When CH3CH2I* → CH2CH2I* + H* on Rh(111) at a MeCp precoverage of 1.9 nm⁻² (1.57 nm² surface supercell) is calculated with harmonic transition-state theory on r2SCAN+rVV10//rev-vdW-DF2 (remark: the same calculation in rev-vdW-DF2 missed its lab check on clean surfaces' barriers; any barrier to entering the layer is left out; only an estimate, as no saddle converged; the slab's lower magnetic state isn't used; may be too fast, as any rise to the separated fragments isn't counted; a reactant or product has no intact minimum; further bonds break past the saddle), the log10 of the reaction probability per collision from the gas (300 °C, if the layer doesn't block it) is 0.0.
We ran harmonic transition-state theory on optB88-vdW//rev-vdW-DF2 on the reaction Ni(CH2CHCH2)(Cp)* → Ni(Cp)* + CH2CHCH2* on Ni-terminated δ-Ni2Si(100) (axes b < a < c) precovered with 22.9 Ni per nm² (1.05 nm² surface supercell) (remark: the same calculation in rev-vdW-DF2 missed its lab check on clean surfaces' barriers; the barrier may be too high, as the path starts above the reactants' lowest state; the program warned about an electronic state; no saddle was found on the path; may be too fast, as any rise to the separated fragments isn't counted) and found that its log10 of the reaction probability per collision from the gas (300 °C) is 0.0.